At the r²SCAN level, monoclinic Fe₂Rh₃ in C2/m shows a largest magnetic moment from the spin density integrated over an atomic sphere of 3.24 μB.
According to r2SCAN+U, CaTiMo(PO4)3 in R3c has a largest magnetic moment from the spin density integrated over an atomic sphere of 1.66 μB, an avg. spin splitting (VBM − 1 eV to VBM) of 0.001 eV, an average spin splitting within 1 eV above the conduction band minimum of 0.002 eV and an altermagnetic stabilisation energy, min E_other − min E_AM of 1.2 meV per magnetic atom.